Simulation summary

Within r2SCAN+SOC, cubic Cs₂AgScCl₆ (cesium silver scandium chloride) [#225] is found to have a valence spin splitting of 0.00 meV, a valence spin splitting coefficient α of 0.00 eV Å, a conduction spin splitting of 0.00 meV and a conduction spin splitting coefficient α of 0.00 eV Å.

monoclinic LaSe₂F [#12] was studied in r2SCAN+SOC, where its valence spin splitting equals 0.00 meV, its valence spin splitting coefficient α equals 0.00 eV Å, its conduction spin splitting equals 0.00 meV and its conduction spin splitting coefficient α equals 0.00 eV Å.

Within r2SCAN+SOC, AcCuZr2N4 [Cmcm] is found to have a valence spin splitting of 0.00 meV, a valence spin splitting coefficient α of 0.00 eV Å, a conduction spin splitting of 0.00 meV and a conduction spin splitting coefficient α of 0.00 eV Å.

rhombohedral BaCa₃Br₈ (barium calcium bromide) [#166] was studied in r2SCAN+SOC, where its valence spin splitting equals 0.00 meV, its valence spin splitting coefficient α equals 0.00 eV Å, its conduction spin splitting equals 0.00 meV and its conduction spin splitting coefficient α equals 0.00 eV Å.

Within r2SCAN+SOC, Na2LiAlSb2 [Ibam] is found to have a valence spin splitting of 0.00 meV, a valence spin splitting coefficient α of 0.00 eV Å, a conduction spin splitting of 0.00 meV and a conduction spin splitting coefficient α of 0.00 eV Å.

Within r2SCAN+SOC, orthorhombic Na₂PH [#63] is found to have a valence spin splitting of 0.00 meV, a valence spin splitting coefficient α of 0.00 eV Å, a conduction spin splitting of 0.00 meV and a conduction spin splitting coefficient α of 0.00 eV Å.

Within r2SCAN+SOC, rhombohedral K₃Y₃ZrSe₈ (potassium yttrium zirconium selenide) [#166] is found to have a valence spin splitting of 0.00 meV, a valence spin splitting coefficient α of 0.00 eV Å, a conduction spin splitting of 0.00 meV and a conduction spin splitting coefficient α of 0.00 eV Å.

cubic NaLiBa₂H₆ (sodium lithium barium hydride) [#225] was studied in r2SCAN+SOC, where its valence spin splitting equals 0.00 meV, its valence spin splitting coefficient α equals 0.00 eV Å, its conduction spin splitting equals 0.00 meV and its conduction spin splitting coefficient α equals 0.00 eV Å.

Within r2SCAN+SOC, triclinic KLi₄NbO₅ (potassium lithium niobium oxide) [#2] is found to have a valence spin splitting of 0.00 meV, a valence spin splitting coefficient α of 0.00 eV Å, a conduction spin splitting of 0.00 meV and a conduction spin splitting coefficient α of 0.00 eV Å.

monoclinic Rb₂CeI₄Cl₂ [#12] was studied in r2SCAN+SOC, where its valence spin splitting equals 0.00 meV, its valence spin splitting coefficient α equals 0.00 eV Å, its conduction spin splitting equals 0.00 meV and its conduction spin splitting coefficient α equals 0.00 eV Å.

Within r2SCAN+SOC, monoclinic K₄HBrCl₂ [#10] is found to have a valence spin splitting of 0.00 meV, a valence spin splitting coefficient α of 0.00 eV Å, a conduction spin splitting of 0.00 meV and a conduction spin splitting coefficient α of 0.00 eV Å.

Within r2SCAN+SOC, cubic HeAs₂O₃ [#227] is found to have a valence spin splitting of 0.00 meV, a valence spin splitting coefficient α of 0.00 eV Å, a conduction spin splitting of 0.00 meV and a conduction spin splitting coefficient α of 0.00 eV Å.

monazite-type CaSeO4 [P21/c] was studied in r2SCAN+SOC, where its valence spin splitting equals 0.00 meV, its valence spin splitting coefficient α equals 0.00 eV Å, its conduction spin splitting equals 0.00 meV and its conduction spin splitting coefficient α equals 0.00 eV Å.

Within r2SCAN+SOC, monoclinic Pb(NH₃)₂Br₂ [#12] is found to have a valence spin splitting of 0.00 meV, a valence spin splitting coefficient α of 0.00 eV Å, a conduction spin splitting of 0.00 meV and a conduction spin splitting coefficient α of 0.00 eV Å.

orthorhombic SrYCuTeS₂ [#63] was studied in r2SCAN+SOC, where its valence spin splitting equals 0.00 meV, its valence spin splitting coefficient α equals 0.00 eV Å, its conduction spin splitting equals 0.00 meV and its conduction spin splitting coefficient α equals 0.00 eV Å.

Within r2SCAN+SOC, Cs4TeO5 [I4] is found to have a valence spin splitting of 0.00 meV and a conduction spin splitting of 0.00 meV.

monoclinic C₁₀H₁₂N₂O₄Zn [#13] was studied in r2SCAN+SOC, where its valence spin splitting equals 0.00 meV, its valence spin splitting coefficient α equals 0.00 eV Å, its conduction spin splitting equals 0.00 meV and its conduction spin splitting coefficient α equals 0.00 eV Å.

Within r2SCAN+SOC, triclinic NaLiB₂N₂H₁₀ [#2] is found to have a valence spin splitting of 0.00 meV, a valence spin splitting coefficient α of 0.00 eV Å, a conduction spin splitting of 0.00 meV and a conduction spin splitting coefficient α of 0.00 eV Å.

Within r2SCAN+SOC, K4Cd2SnGe [Amm2] is found to have a valence spin splitting of 0.00 meV, a valence spin splitting coefficient α of 0.16 eV Å, a conduction spin splitting of 0.00 meV and a conduction spin splitting coefficient α of 0.12 eV Å.

Within r2SCAN+SOC, tetragonal CsAcF₄ (cesium actinium fluoride) [#123] is found to have a valence spin splitting of 0.00 meV, a valence spin splitting coefficient α of 0.00 eV Å, a conduction spin splitting of 0.00 meV and a conduction spin splitting coefficient α of 0.00 eV Å.

Within r2SCAN+SOC, tetragonal Cs₂TlIF₂ [#123] is found to have a valence spin splitting of 0.00 meV, a valence spin splitting coefficient α of 0.00 eV Å, a conduction spin splitting of 0.00 meV and a conduction spin splitting coefficient α of 0.00 eV Å.

Within r2SCAN+SOC, rhombohedral Ag₅I₄Cl [#160] is found to have a valence spin splitting of 0.00 meV and a conduction spin splitting of 0.00 meV.

Bi2Ga4O9 [Pbam] was studied in r2SCAN+SOC, where its valence spin splitting equals 0.00 meV, its valence spin splitting coefficient α equals 0.00 eV Å, its conduction spin splitting equals 0.00 meV and its conduction spin splitting coefficient α equals 0.00 eV Å.

orthorhombic Ca₃BiO₃Cl₃ [#62] was studied in r2SCAN+SOC, where its valence spin splitting equals 0.00 meV, its valence spin splitting coefficient α equals 0.00 eV Å, its conduction spin splitting equals 0.00 meV and its conduction spin splitting coefficient α equals 0.00 eV Å.